First-principles data

According to PET-OMat-S (machine-learned potential), ordered Ga0.25In0.25Al0.5N (space group C2/m, monoclinic) (-1.5% uniaxial deformation along [001]) has a volume of 9.8 Å³/atom.
According to MN15-L, SeF6 (space group Im-3m, cubic) (at 6 GPa) (remark: doubtful) has a hole mass (harmonic mean over directions) of 4.475 m_e.
At the r2SCAN level, NiMn4C2As (space group P-6m2, hexagonal) shows a transverse speed of sound in a polycrystal of 3.151 km/s and an elastic Debye temperature of 469.3 K.
According to RS-DDH, TlNO2 (space group P3_121, trigonal) has a calculated smallest direct gap of 3.856 eV.